| Compound | Space group | System | Method | Remark | Result |
|---|---|---|---|---|---|
| HfZr2TiO8 | I-4 | +2% biaxial strain in the (001) plane | MACE-MPA-0+D3(BJ) (machine-learned potential) | - | E(ε) − E(0) 13.47 meV per atom; average in-plane stress (tensile positive) 9.453 GPa |
| ordered Si$_{2.5}$Ge$_{0.5}$N$_{4}$ | Pm | +1.5% biaxial strain in the (001) plane | MACE-MPA-0 (machine-learned potential) | - | E(ε) − E(0) 6.351 meV per atom; average in-plane stress (tensile positive) 6.104 GPa |
| Pb$_{5}$Sn$_{2}$S$_{5}$Se$_{2}$ | R3m | -1.5% biaxial strain in the (10-10) plane | PET-OMAD-S (machine-learned potential) | - | E(ε) − E(0) 2.362 meV per atom; average in-plane stress (tensile positive) -0.991 GPa |
| Li$_{8}$SrCaB$_{4}$O$_{12}$ | P2/m | +4.5% shear strain between [001] and [010] | MACE-MPA-0 (machine-learned potential) | - | E(ε) − E(0) 2.043 meV per atom; shearing stress 1.359 GPa |
| HfTiSi$_{2}$O$_{8}$ | Pmmm | -1.5% biaxial strain in the (010) plane | r2SCAN | doubtful | E(ε) − E(0) 10.03 meV per atom |
| Al$_{3}$PAs$_{2}$ | Imm2 | -1% uniaxial strain along [100] | GFN1-xTB (tight binding) | - | E(ε) − E(0) 0.599 meV per atom; σ$_{uniaxial}$ (tensile > 0) -0.906 GPa |
| tetragonal BaTiO$_{3}$ | P4mm | +1% biaxial strain in the (100) plane | r²SCAN+SOC | - | E(ε) − E(0) 1.738 meV per atom; average in-plane stress (tensile positive) 2.087 GPa |
| Hf$_{2}$ZrTaSe$_{8}$ | - | two-dimensional (2D) nanosheet, +0.5% uniaxial strain in its plane, at right angles to a shortest lattice vector | PET-OMat-S (machine-learned potential) | - | E(ε) − E(0) 0.209 meV per atom; 2D uniaxial stress σ (positive in tension) 0.327 N/m |
| Ba$_{2}$PCl | R-3m | +3% biaxial strain in the (10-10) plane, other dimensions held | PBEsol | - | E(ε) − E(0) 11.71 meV per atom; average in-plane stress (tensile positive) 1.795 GPa |
| WZrS$_{4}$ | - | two-dimensional (2D) nanosheet, +1% uniaxial strain in its plane, at right angles to a shortest lattice vector, other dimensions held | GFN1-xTB (tight binding) | - | E(ε) − E(0) 0.664 meV per atom; 2D uniaxial stress σ (positive in tension) 0.732 N/m |
| ordered NbAs$_{0.25}$P$_{0.75}$ | C2 | +0.8% biaxial strain in the (001) plane | PET-OMat-S (machine-learned potential) | - | E(ε) − E(0) 2.570 meV per atom; average in-plane stress (tensile positive) 3.048 GPa |
| Au$_{2}$In | Amm2 | +1.5% biaxial strain in the (001) plane | PBE | doubtful | E(ε) − E(0) 1.983 meV per atom |
| AgP2BiSe6 | - | sheet, -3% biaxial strain in its plane | PET-MAD-S 1.6 (machine-learned potential) | - | E(ε) − E(0) 11.63 meV per atom; mean in-plane 2D stress (positive = tensile) -1.655 N/m |
| B2 NiMn | Pm-3m | -4.5% uniaxial strain along [111], other dimensions held | MACE-MPA-0 (machine-learned potential) | - | E(ε) − E(0) 29.64 meV per atom; σ$_{uniaxial}$ (tensile > 0) -17.91 GPa |
| CsH$_{2}$PO$_{4}$ | P2$_{1}$/m | +2.25% shear strain between [001] and [010] | SevenNet-0 (machine-learned potential) | - | E(ε) − E(0) -1.533 meV per atom; shearing stress -0.083 GPa |
| ordered Ge$_{0.625}$Si$_{0.375}$ | Cm | +3% biaxial strain in the (001) plane | LDA | - | E(ε) − E(0) 18.64 meV per atom; average in-plane stress (tensile positive) 4.432 GPa |